* amorphous indium gallium zinc oxide with an atomic ratio of In:Ga:Zn = 3:1:1, hydroxyl's O at interstitial H (charge -1; with two electrons trapped on metals): HSE06 on r2SCAN geometries (remark: such values missed their lab check; a learned potential made the glass; most sites may ionize in a larger cell; some sites aren't minima in HSE06; most sites include a lasting rearrangement of the glass; most sites are probably less stable than at charge +1) mean absolute ¹⁷O NQCC (C_Q) for the 4 sites with a first coordination shell of 1 In and 2 Zn 4.24 MHz
* amorphous indium gallium zinc oxide with an atomic ratio of In:Ga:Zn = 4:2:3, O atom (of those within 4 Å) whose 1s level changes most at an O vacancy holding two H (charge 0): r2SCAN (remark: such values missed their lab check; a learned potential made the glass) mean abs(C_Q) of ¹⁷O over 6 sites 3.66 MHz, lowest absolute value of C_Q(¹⁷O) across 6 sites 1.60 MHz, ¹⁷O NMR quadrupolar coupling magnitude abs(C_Q), highest of 6 sites 5.58 MHz, spread (1 s.d.) in the absolute value of the nuclear quadrupole coupling constant C_Q of ¹⁷O among 6 sites 1.85 MHz
* amorphous indium gallium zinc oxide with an atomic ratio of In:Ga:Zn = 1:4:1, O atom (of those within 4 Å) whose 1s level changes most at an O vacancy holding two H (charge 0): HSE06 on r2SCAN geometries (remark: such values missed their lab check; a learned potential made the glass; some sites include a lasting rearrangement of the glass) mean abs(C_Q) of ¹⁷O over 8 sites 3.56 MHz, lowest absolute value of C_Q(¹⁷O) across 8 sites 1.20 MHz, ¹⁷O NMR quadrupolar coupling magnitude abs(C_Q), highest of 8 sites 6.54 MHz, spread (1 s.d.) in the absolute value of the nuclear quadrupole coupling constant C_Q of ¹⁷O among 8 sites 1.65 MHz